Formula & Space group & System & Functional & Remark & Result \\
\hline
tetragonal AlTa$_2$ & I4$_1$/amd, #141 & neutral N at an interstitial site, 24-atom cell & r2SCAN & - & density of states within about 0.4 eV of the Fermi level 0.470 states/eV per atom \\
cubic AlMoNb$_2$ & Fm$\bar{3}$m, #225 & - & PBEsol & - & density of states within about 0.4 eV of the Fermi level 0.883 states/eV per atom \\
rock-salt niobium(IV) carbide & Fm$\bar{3}$m, #225 & Bi incorporated on the Nb sublattice, 1 in 16 & rMGGAC & - & density of states within about 0.4 eV of the Fermi level 0.315 states/eV per atom \\
monoclinic Pd$_3$Ti$_2$ & C2/m, #12 & - & HSEsol & - & density of states within about 0.4 eV of the Fermi level 0.479 states/eV per atom \\
trigonal NbS$_3$Se$_3$Sn$_2$ & P3m1, #156 & As incorporated on the Se sublattice (site 1 of 3), 1 in 12 & r²SCAN+rVV10 & - & density of states within about 0.4 eV of the Fermi level 0.219 states/eV per atom \\
trigonal HfN$_6$Nb$_2$V$_3$ & P3m1, #156 & neutral Hf vacancy, 48-atom cell & r2SCAN & - & density of states within about 0.4 eV of the Fermi level 0.356 states/eV per atom \\
cubic neptunium dodecaboride (NpB$_{12}$) & Fm$\bar{3}$m, #225 & - & HSE06 & - & density of states within about 0.4 eV of the Fermi level 0.095 states/eV per atom; spin polarisation near the Fermi level -11.06 %; largest spin moment on one atom 2.937 μB \\
tetragonal ordered Zr$_{0.5}$Ti$_{1.5}$Ge & I4mm, #107 & neutral Zr vacancy, 30-atom cell & PBEsol & - & density of states within about 0.4 eV of the Fermi level 1.011 states/eV per atom \\
filled skutterudite Ge$_{12}$Pt$_4$Sr & - & Au incorporated on the Pt sublattice, 12.5% Au & r²SCAN+SOC & - & density of states within about 0.4 eV of the Fermi level 0.456 states/eV per atom \\
Y3Au2Al7 & R-3m & Li substituting for Au, 16.7% Li & MS-B86bl & doubtful: the cell isn't fully relaxed & density of states within about 0.4 eV of the Fermi level 0.356 states/eV per atom \\
triclinic BiO$_4$Pd$_2$ & P$\bar{1}$, #2 & Pt incorporated on the Pd sublattice (site 3 of 4), 1 in 8 & r2SCAN & - & density of states within about 0.4 eV of the Fermi level 0.236 states/eV per atom \\
tetragonal AuPd$_{12}$Sn$_3$ & P4/mmm, #123 & neutral Pd vacancy (site 3 of 5), 32-atom cell & r²SCAN+SOC & - & density of states within about 0.4 eV of the Fermi level 0.635 states/eV per atom \\
Y6RhZn5 & C2/m & Ga substituting for Zn (next to 8 Y and 6 Zn), 1 in 15 & PBEsol & - & density of states within about 0.4 eV of the Fermi level 0.680 states/eV per atom \\
hexagonal N$_2$TeZr$_2$ & P6$_3$/mmc, #194 & Bi incorporated on the Te sublattice, 1 in 6 & OFR2 & - & density of states within about 0.4 eV of the Fermi level 0.154 states/eV per atom \\
monoclinic Au$_8$CaPt$_4$ & C2/m, #12 & Ag incorporated on the Au sublattice (next to 6 Au and 4 Pt), 1 in 16 & HSE06 & - & density of states within about 0.4 eV of the Fermi level 0.327 states/eV per atom \\
beta′-Mg$_9$Si$_5$ & - & Bi incorporated on the Mg sublattice (11-fold site), 1 in 18 & LDA & - & density of states within about 0.4 eV of the Fermi level 0.193 states/eV per atom \\
BaMn2PAs & I4mm & - & r2SCAN & doubtful: the cells may be in different spin or electronic states, so their differences needn't come from the stated change & density of states within about 0.4 eV of the Fermi level 0.793 states/eV per atom \\
tetragonal GaRh$_2$SiY & P4/nmm, #129 & neutral Y vacancy, 30-atom cell & HISS & - & density of states within about 0.4 eV of the Fermi level 0.357 states/eV per atom \\
tetragonal B$_2$Ti$_2$V & P4/mbm, #127 & neutral He at an interstitial site, 30-atom cell & LDA & - & density of states within about 0.4 eV of the Fermi level 0.811 states/eV per atom \\
cubic Mo$_2$NbTi & Fm$\bar{3}$m, #225 & neutral Ti-on-Nb antisite defect, 32-atom cell & r2SCAN & - & density of states within about 0.4 eV of the Fermi level 1.187 states/eV per atom \\
tetragonal Co$_2$IrRh & I$\bar{4}$m2, #119 & Fe incorporated on the Rh sublattice, 1 in 9 & PBEsol & doubtful & density of states within about 0.4 eV of the Fermi level 1.389 states/eV per atom; spin polarisation near the Fermi level -11.90 %; net spin moment of the cell 16.67 μB; largest spin moment on one atom 1.968 μB \\
orthorhombic Ca$_2$In$_7$Rh$_2$Sn & Pmm2, #25 & middle pair & PBEsol & - & density of states within about 0.4 eV of the Fermi level 0.282 states/eV per atom \\
Pt7PdGe2Si6 & Pm & - & PBEsol & - & density of states within about 0.4 eV of the Fermi level 0.263 states/eV per atom \\
hexagonal C$_2$GeHf$_4$Zn & P$\bar{6}$m2, #187 & Ti incorporated on the Hf sublattice (site 2 of 2), 1 in 16 & MS1 & - & density of states within about 0.4 eV of the Fermi level 0.419 states/eV per atom \\